Simulation summary

cyclo[C(CH3)(NCH3)N(CH3)SiH2]* on NiSi(010), mixed Ni/Si termination, indexed with b < a < c was studied in rev-vdW-DF2 (remark: a bond is so stretched that an adsorbate may be little more than its pieces; some starts fell apart, so it may be short-lived), where its d_max(Si-H) within the adsorbate equals 1.64 Å and its d(Si–N) in the adsorbate equals 1.73 Å.